Calculated properties

r²SCAN predicts that SrIrCu3 (Cmcm) has a small-sphere absorption in water over the 400–700 nm range of 18 μm²/μm³ and a small-sphere absorption in water over the 700–1350 nm range of 5.9 μm²/μm³.

r²SCAN gives Mg₂ZnAl (Pmmm) a Zn 3d projected DOS at the Fermi level (states/eV per Zn atom) of 0.007 and an Al 3p projected DOS at the Fermi level (states/eV per Al atom) of 0.42.

r2SCAN+rVV10 predicts that Tl3ErBr6 (C2) has a nearest-neighbour bond length d(Er–Br) of 2.76 angstrom and a nearest-neighbour bond length d(Tl–Br) of 3.21 angstrom.

r²SCAN predicts that Sc6ZnIn (P4/mmm) has an average QTAIM atomic volume of Sc of 16.2 Å^3, an average QTAIM atomic volume of Zn of 34.2 Å^3 and an average QTAIM atomic volume of In of 39.9 Å^3.

r²SCAN predicts that HfPdZn₂ (F4̄3m) has a theoretical E_gap of 0.00 eV.

r²SCAN predicts that Sr₂AgAu₃Zn₄ (P4̄m2) has an ε″ (interband, 3 eV) of 4.7 and an ε″ (interband, 5 eV) of 4.8.

r²SCAN gives Ca₆Au₅Zn (Immm) a nearest-neighbour bond length d(Ca–Au) of 3.07 angstrom and a nearest-neighbour bond length d(Ca–Zn) of 3.14 angstrom.

r2SCAN shifted to the HSE06 gap+SOC gives PbSe2 (Pnnm) a theoretical absorption threshold measured from the band-gap energy of 0.18 eV, a photon energy hν at the 10 per micron onset of direct absorption of 0.95 eV, a direct-transition absorption coefficient α(589 nm) of 21 per μm and an ideal PCE at 0.5 μm absorber thickness (direct transitions only) of 7.6 %.